Simulation summary

With RS-DDH, we obtain for the strontium calcium nitride SrCaN12 (F222) a theoretical band gap of 6.37 eV.

With LDA, we obtain for Sc2Ir3Ga intermetallic (R-3m) (in the Y2Ir3Ga lattice) a theoretical band gap of 0.00 eV.

With PBEsol, we obtain for CuSiSbS (R3m) a theoretical band gap of 0.16 eV.

Calculations on KSeO2Cl (P21/m) with HSE06 yield a theoretical band gap of 3.19 eV.

With PBEsol+D3(BJ), we obtain for the aluminum bismuth selenide Al5Bi3Se3 (Pmm2) a theoretical band gap of 0.00 eV.

Calculations on Hf4ZnSnC2 (P-6m2) with HSEsol yield a theoretical band gap of 0.00 eV.

With BEEF-vdW, we obtain for Mg6S5Se (C2/m) a theoretical band gap of 2.69 eV.

Calculations on CdAg2SiSe2S2 (Pc) with PBEsol yield a theoretical band gap of 0.72 eV.